compound; symmetry; case; experiment; theory; result
monoclinic HgN3 (mercury nitride); No. 14; external pressure of 0.5 GPa; -; r²SCAN+D3(BJ); CBM effective mass 1.51 mₑ
kyanite (Al2SiO5); -; +1.5% strain applied along the [010] axis; unstrained Al2SiO5 (kyanite, P-1): band gap = 9.4 eV (300 K, normal-incidence specular reflectance); TM; calculated Eg^dir 5.872 eV
hexagonal BaGe3O4; No. 190; (10-10) in-plane biaxial strain of +1.6%; -; DFT-r2SCAN; "direction-averaged hole mass mh (harmonic mean) 0.862 mₑ; strain-induced change in total energy 2.625 meV per atom; avg. in-plane stress (+ = tension) 1.626 GPa"
Cs2SnCl2At2; I4/mmm; at 2 GPa; -; SCAN; mean atomic volume 39.4 Å³/atom